Calculated properties

When CrB-type nickel monoboride is calculated with r²SCAN, the Ni-projected mean phonon frequency is 214 cm⁻¹ and the B-projected mean phonon frequency is 558 cm⁻¹.

We ran r²SCAN on calcium metaniobate [C2/m] and found that its Ca-projected mean phonon frequency is 196 cm⁻¹, its Nb-projected mean phonon frequency is 264 cm⁻¹ and its O-projected mean phonon frequency is 436 cm⁻¹.

We ran r²SCAN+U on ferrous oxide [C2/c] and found that its Fe-projected mean phonon frequency is 198 cm⁻¹ and its O-projected mean phonon frequency is 376 cm⁻¹.

When Sr$_3$Ga$_3$Ge$_2$TaO$_{14}$ [P321] is calculated with r²SCAN, the Sr-projected mean phonon frequency is 132 cm⁻¹, the Ga-projected mean phonon frequency is 248 cm⁻¹, the Ge-projected mean phonon frequency is 300 cm⁻¹, the Ta-projected mean phonon frequency is 171 cm⁻¹ and the O-projected mean phonon frequency is 455 cm⁻¹.

We ran r²SCAN on TbFe2B2 [I4/mmm, tetragonal] and found that its Tb-projected mean phonon frequency is 116 cm⁻¹, its Fe-projected mean phonon frequency is 254 cm⁻¹ and its B-projected mean phonon frequency is 462 cm⁻¹.

We ran r²SCAN on SrCuSeF [P4/nmm] and found that its Sr-projected mean phonon frequency is 131 cm⁻¹, its Cu-projected mean phonon frequency is 85 cm⁻¹, its Se-projected mean phonon frequency is 139 cm⁻¹ and its F-projected mean phonon frequency is 259 cm⁻¹.

When Bi4Te3Se3 [Cm] is calculated with r²SCAN+rVV10, the Bi-projected mean phonon frequency is 72 cm⁻¹, the Te-projected mean phonon frequency is 96 cm⁻¹ and the Se-projected mean phonon frequency is 113 cm⁻¹.

When Bi2GeSe4 [R3m] is calculated with r²SCAN+rVV10, the Bi-projected mean phonon frequency is 76 cm⁻¹, the Ge-projected mean phonon frequency is 117 cm⁻¹ and the Se-projected mean phonon frequency is 121 cm⁻¹.

When BaV$_2$(P$_2$O$_7$)$_2$ [P-1] is calculated with r²SCAN+U, the Ba-projected mean phonon frequency is 83 cm⁻¹, the V-projected mean phonon frequency is 306 cm⁻¹, the P-projected mean phonon frequency is 643 cm⁻¹ and the O-projected mean phonon frequency is 522 cm⁻¹.

When In$_3$SbS$_2$ [Pmn2$_1$] is calculated with r²SCAN+rVV10, the In-projected mean phonon frequency is 89 cm⁻¹, the Sb-projected mean phonon frequency is 109 cm⁻¹ and the S-projected mean phonon frequency is 162 cm⁻¹.

When Na$_5$MnO$_4$ [Pmn2$_1$] is calculated with r²SCAN+U, the Na-projected mean phonon frequency is 207 cm⁻¹, the Mn-projected mean phonon frequency is 266 cm⁻¹ and the O-projected mean phonon frequency is 357 cm⁻¹.

We ran r²SCAN on AgCrHfS$_4$ [Cm] and found that its Ag-projected mean phonon frequency is 59 cm⁻¹, its Cr-projected mean phonon frequency is 215 cm⁻¹, its Hf-projected mean phonon frequency is 106 cm⁻¹ and its S-projected mean phonon frequency is 256 cm⁻¹.

When body-centered orthorhombic beryllium hydride is calculated with r²SCAN, the Be-projected mean phonon frequency is 500 cm⁻¹ and the H-projected mean phonon frequency is 1237 cm⁻¹.

We ran r²SCAN+rVV10 on Ca$_2$Ga$_2$O$_2$Se$_3$ [P-3m1] and found that its phonon band center is 224 cm⁻¹, its Θ$_D$ from the first moment of the phonon DOS is 429 K, its width of the largest phonon bandgap is 355 cm⁻¹, its vibrational zero-point energy is 41.6 meV atom⁻¹ and its constant-volume specific heat capacity at 298 K is 0.409 J g⁻¹ K⁻¹.

When Rb$_3$TlIn$_2$O$_6$ [C2/m] is calculated with r²SCAN, the Rb-projected mean phonon frequency is 105 cm⁻¹, the Tl-projected mean phonon frequency is 110 cm⁻¹, the In-projected mean phonon frequency is 160 cm⁻¹ and the O-projected mean phonon frequency is 354 cm⁻¹.

We ran r²SCAN+rVV10 on Cs2MgCl4 [Pnma] and found that its Cs-projected mean phonon frequency is 52 cm⁻¹, its Mg-projected mean phonon frequency is 296 cm⁻¹ and its Cl-projected mean phonon frequency is 132 cm⁻¹.